## Cmcm Ta3N5(001) on Fd-3m Si(111)
r2SCAN+rVV10 results
shortest film–substrate distance: 1.77 Å

## cubic Cu (100)/tetragonal PbTiO3 (100)
r2SCAN+rVV10 results
shortest film–substrate distance: 2.04 Å
interface dipole (ID): 0.92 eV

## trigonal Co2AlSi2 (01-11)/orthorhombic BaTiO3 (010)
r2SCAN+rVV10 results
shortest film–substrate distance: 1.79 Å
interface dipole (ID): 1.13 eV

## tetragonal MoSi2 (001)/tetragonal Zr3GeO8 (001)
r2SCAN+rVV10 results
shortest film–substrate distance: 1.63 Å
interface dipole (ID): 0.05 eV

## cubic FeCo (110)/rhombohedral Cs2O (0001)
r2SCAN+rVV10 results
shortest film–substrate distance: 3.54 Å
interface dipole (ID): 3.29 eV

## cubic Rh (111)/triclinic In4Sn3O12 (001)
r2SCAN+rVV10 results
shortest film–substrate distance: 2.02 Å
interface dipole (ID): -0.19 eV

## P63/mmc Sm(0001) on I-42d SiO2(100)
r2SCAN+rVV10 results
shortest film–substrate distance: 2.30 Å

## cubic TiN (100)/InSe (0001) [P63/mmc]
r2SCAN+rVV10 results
shortest film–substrate distance: 3.01 Å
interface dipole (ID): -1.33 eV